At the EAM (force field) level, orthorhombic Fe4Co3Ni (Cmmm) shows a shear modulus (Hill average) of 61.27 GPa and a Young's modulus (Hill average) of 164.3 GPa.
At the PET-OMat-S (machine-learned potential) level, hexagonal VHI (P63/mmc) shows a shear modulus (Hill average) of 9.29 GPa, a Young's modulus (Hill average) of 25.80 GPa, an elastic constant C11 of 59.54 GPa, an elastic constant C12 of 56.07 GPa, an elastic constant C13 of 2.69 GPa and an elastic constant C33 of 106.0 GPa.
At the GFN1-xTB (tight binding) level, SnSi5 (I-4m2) shows a shear modulus (Hill average) of 36.32 GPa, a Young's modulus (Hill average) of 94.81 GPa, an elastic constant C11 of 136.2 GPa, an elastic constant C12 of 41.72 GPa, an elastic constant C13 of 63.66 GPa and an elastic constant C33 of 120.5 GPa.
At the MACE-MPA-0 (machine-learned potential) level, tetragonal Cs3PtO2 (P42/mnm) shows a shear modulus (Hill average) of 7.75 GPa, a Young's modulus (Hill average) of 21.13 GPa, an elastic constant C11 of 51.26 GPa, an elastic constant C12 of 31.28 GPa, an elastic constant C13 of 16.81 GPa and an elastic constant C33 of 24.94 GPa.